Computed values

amorphous In-Ga-Zn oxide (In:Ga:Zn = 1:1:2), O atom (bonded to 2 In and 2 Zn at 1.91 to 2.32 Å), defect-free, quenched sample 4
functional: HSE06 on r2SCAN geometries
remark: such values missed their lab check; a learned potential made the glass
C_Q(¹⁷O): -2.70 MHz

amorphous In-Ga-Zn-O (In:Ga:Zn = 1:3:2), O atom (bonded to 2 Ga and 1 Zn at 1.83 to 1.94 Å), defect-free, quenched sample 2
functional: DFT (r2SCAN)
remark: such values missed their lab check; a learned potential made the glass
C_Q(¹⁷O): 5.03 MHz
η_Q: 0.10

a-InGaZnO4 at a low density of 5.24 g/cm³, O atom (bonded to 1 Ga and 2 Zn at 1.80 to 1.92 Å), defect-free, quenched sample 8
functional: DFT (r2SCAN)
remark: such values missed their lab check; a learned potential made the glass
C_Q(¹⁷O): -4.33 MHz
η_Q: 0.71

amorphous In-Ga-Zn oxide (In:Ga:Zn = 2:1:1), O atom (bonded to 2 In and 1 Zn at 2.06 to 2.12 Å), defect-free, quenched sample 6
functional: DFT (r2SCAN)
remark: such values missed their lab check; a learned potential made the glass
C_Q(¹⁷O): -2.75 MHz
η_Q: 0.89

amorphous In-Ga-Zn-O (In:Ga:Zn = 2:2:1), O atom (bonded to 2 Ga and 1 Zn; 3.71 Å from the defect) at interstitial H (charge +1; as a hydroxyl; nearest metals Zn at 2.4 Å, In at 2.4 Å, Zn at 2.6 Å, Ga at 2.7 Å and Zn at 2.9 Å)
functional: DFT (r2SCAN)
remark: such values missed their lab check; a learned potential made the glass
C_Q(¹⁷O): 5.73 MHz
η_Q: 0.60

amorphous gallium zinc oxide with an atomic Ga:Zn ratio of 5:1, O atom (bonded to 3 Ga; 2.11 Å from the defect) at interstitial H (charge +1; as a hydroxyl; nearest metals Ga at 2.4 Å, Zn at 2.4 Å, Ga at 2.6 Å, Ga at 3.1 Å and Ga at 3.2 Å)
functional: LAK on r2SCAN geometries
remark: such values missed their lab check; a learned potential made the glass
C_Q(¹⁷O): 4.98 MHz

amorphous In-Ga-Zn-O (In:Ga:Zn = 1:3:6), O atom (bonded to 1 In, 1 Ga and 2 Zn; 2.48 Å from the defect) at an O vacancy (charge +2; the missing O was bonded to 1 Ga and 3 Zn; nearest metals Zn at 2.0 Å, Zn at 2.5 Å, Zn at 2.7 Å, Ga at 2.8 Å and Ga at 3.1 Å)
functional: DFT (r2SCAN)
remark: such values missed their lab check; a learned potential made the glass; includes a lasting rearrangement of the glass; the sign means little, as η is near 1
C_Q(¹⁷O): -1.65 MHz
η_Q: 0.92

amorphous In-Ga-Zn-O (In:Ga:Zn = 10:1:1), O atom (bonded to 3 In and 1 Ga at 2.00 to 2.39 Å), defect-free, quenched sample 1
functional: DFT (r2SCAN)
remark: such values missed their lab check; a learned potential made the glass
C_Q(¹⁷O): -1.54 MHz
η_Q: 0.47

amorphous In-Ga-Zn-O (In:Ga:Zn = 2:1:2), O atom (bonded to 3 In and 1 Zn; 3.10 Å from the defect) at an O vacancy holding one H (charge -1; as H on metal; the missing O was bonded to 3 In; nearest metals In at 2.1 Å, In at 2.1 Å, In at 2.2 Å, Ga at 3.3 Å and In at 3.3 Å)
functional: LAK on r2SCAN geometries
remark: such values missed their lab check; a learned potential made the glass; metals trap two of the electrons, and in HSE06 such forms are almost never as stable as charge +1
C_Q(¹⁷O): -2.21 MHz

amorphous form of Ga2O3, O atom (bonded to 3 Ga; 3.30 Å from the defect) at interstitial H (charge -1; as H on metal; nearest metals Ga at 1.5 Å, Ga at 2.9 Å, Ga at 2.9 Å, Ga at 3.0 Å and Ga at 3.0 Å)
functional: HSE06 on r2SCAN geometries
remark: such values missed their lab check; a learned potential made the glass; usually not the lowest form at this charge; includes a lasting rearrangement of the glass
C_Q(¹⁷O): 5.23 MHz

amorphous In-Ga oxide (In:Ga = 1:1), O atom (bonded to 1 In and 3 Ga at 1.89 to 2.20 Å), defect-free, quenched sample 3
functional: DFT (r2SCAN)
remark: such values missed their lab check; a learned potential made the glass; the sign means little, as η is near 1
C_Q(¹⁷O): -2.12 MHz
η_Q: 0.97

amorphous In-Zn oxide (In:Zn = 2:1), O atom (bonded to 2 In and 2 Zn; to 3 In and 2 Zn without the defect; 3.36 Å from the defect) at an O vacancy (charge +2; the missing O was bonded to 3 In; nearest metals In at 2.1 Å, In at 2.6 Å, In at 3.4 Å, In at 3.5 Å and In at 3.5 Å)
functional: LAK on r2SCAN geometries
remark: such values missed their lab check; a learned potential made the glass
C_Q(¹⁷O): -2.39 MHz

amorphous In-Ga-Zn-O (In:Ga:Zn = 4:1:1), O atom (bonded to 3 In; 1.62 Å from the defect) at an O vacancy holding two H (charge +2; as one H on metal and a hydroxyl; the missing O was bonded to 3 In and 1 Zn; nearest metals Zn at 1.9 Å, In at 2.1 Å, In at 2.2 Å, In at 2.4 Å and In at 3.6 Å)
functional: DFT (r2SCAN)
remark: such values missed their lab check; a learned potential made the glass
C_Q(¹⁷O): 1.34 MHz
η_Q: 0.87

amorphous gallium zinc oxide with an atomic Ga:Zn ratio of 2:1, O atom (bonded to 2 Ga and 2 Zn at 1.89 to 2.15 Å), defect-free, quenched sample 2
functional: r2SCAN with semicore states
remark: such values missed their lab check; a learned potential made the glass
C_Q(¹⁷O): -3.07 MHz

amorphous In-Ga-Zn-O (In:Ga:Zn = 2:3:1), O atom (bonded to 3 Ga; 2.89 Å from the defect) at interstitial H (charge +1; as a hydroxyl; nearest metals Ga at 2.4 Å, Ga at 2.7 Å, In at 2.7 Å, Zn at 2.8 Å and Ga at 2.9 Å)
functional: DFT (r2SCAN)
remark: such values missed their lab check; a learned potential made the glass
C_Q(¹⁷O): 4.80 MHz
η_Q: 0.33

amorphous In-Ga-Zn-O (In:Ga:Zn = 3:1:2), O atom (bonded to 2 In and 1 Ga; 2.91 Å from the defect) at an O vacancy holding one H (charge -1; as H on metal; the missing O was bonded to 4 In; nearest metals In at 1.9 Å, In at 2.0 Å, In at 2.3 Å, In at 2.3 Å and Ga at 3.5 Å)
functional: HSE06 on r2SCAN geometries
remark: such values missed their lab check; a learned potential made the glass; metals trap two of the electrons, and in HSE06 such forms are almost never as stable as charge +1
C_Q(¹⁷O): 5.62 MHz